compound; space group; method; remark; result
As3Ga4P; P-4m2; r²SCAN; -; "elastic constant C33 123.9 GPa; elastic constant C44 62.78 GPa; Poisson's ratio (Hill average) 0.233; Vickers hardness (empirical estimate) 7.538 GPa; longitudinal speed of sound in a polycrystal 5.344 km/s; transverse speed of sound in a polycrystal 3.151 km/s"
AlAs3B2; P3m1; GGA-PBEsol; without LO-TO splitting; top optical phonon 659 cm-1